Within r²SCAN+SOC, a neutral niobium monovacancy (V_Nb) (next to 7 Nb and 1 Ta) in Ta3Nb8 (C2/m, No. 12) (Ta-rich limit, 33-atom supercell) (remark: doubtful: it includes the strain energy of another functional's geometry) is found to have an energy of formation of 2.97 eV.